Calculations on Hf₂N₃ (Ia-3) with DFT (r2SCAN) yield a formation energy of -1.5 eV per atom.
Experimentally, GdAlO3 (perovskite, Pnma) has a formation enthalpy of -1785 kJ/mol (298 K). Calculations on GdAlO₃ (P6₃/mmc) with DFT (r2SCAN) yield a formation energy of -3.4 eV per atom.
With DFT (r2SCAN), we obtain for ordered MgIn₀.₂₅Ga₁.₇₅Te₄ (P-4) a formation energy of -0.6 eV per atom.
With DFT (r2SCAN), we obtain for ordered NiGe₀.₈₇₅Si₀.₁₂₅ (Pm) a formation energy of -0.3 eV per atom.
With r2SCAN+rVV10, we obtain for ordered InSb₀.₅As₀.₅ (P-4m2) a formation energy of -0.3 eV per atom.
Calculations on Ti4Fe5Sb4 (P-43m) with DFT (r2SCAN) yield a formation energy of -0.3 eV per atom.
With DFT (r2SCAN), we obtain for HgAl₂S₃ (P-3m1) a formation energy of -1.0 eV per atom.
Calculations on Ta₁₅W₄₈Cu (Im-3m) (no spin) with DFT (r2SCAN) yield a formation energy of -0.1 eV per atom.
Calculations on CaY₂O₄ (Pnma) with DFT (r2SCAN) yield a formation energy of -3.6 eV per atom.
Calculations on NbTe₂I₂ (P-1) with r2SCAN+rVV10 yield a formation energy of -0.5 eV per atom.
Calculations on ThZnAsN (R-3m) with DFT (r2SCAN) yield a formation energy of -1.3 eV per atom.
With hybrid DFT (HSE06), we obtain for MgSn2WO6 (R3) a formation energy of -1.9 eV per atom.
With rev-vdW-DF2, we obtain for Hg₃Ti₅Br₄Cl₆ (Cm) a formation energy of -1.2 eV per atom.
Calculations on Ta₁₄Nb₄W₆GeS₃ (P4mm) with DFT (PBEsol) yield a formation energy of -0.3 eV per atom.
With DFT-LDA, we obtain for Sc₄NbGe₃ (I4/mcm) a formation energy of -0.8 eV per atom.
With DFT (r2SCAN), we obtain for Ca₂YbCd₂As₂Se₂ (R-3m) a formation energy of -1.4 eV per atom.
Calculations on TiCu2Si2 (I4/mmm) with DFT (r2SCAN) yield a formation energy of -0.3 eV per atom.
Calculations on LiFe₂Al (I4/mmm) with DFT (r2SCAN) yield a formation energy of 0.0 eV per atom.
With r2SCAN+rVV10, we obtain for Na₃Mo₃Sb₂As (P2₁/m) (no spin) a formation energy of -0.3 eV per atom.
With DFT (r2SCAN), we obtain for Ag8In8AsTe7S7At (P1) a formation energy of -0.4 eV per atom.
With DFT (r2SCAN), we obtain for Rb₂TcO₄ (I4/mmm) a formation energy of -1.7 eV per atom.
With DFT (r2SCAN), we obtain for NiGaGe (F-43m) a formation energy of -0.3 eV per atom.
With HSE06+D3, we obtain for ordered AgIn₀.₅Ga₀.₅Te₂ (I-4) a formation energy of -0.3 eV per atom.
With DFT (r2SCAN), we obtain for TiVC (R-3m) a formation energy of -0.6 eV per atom.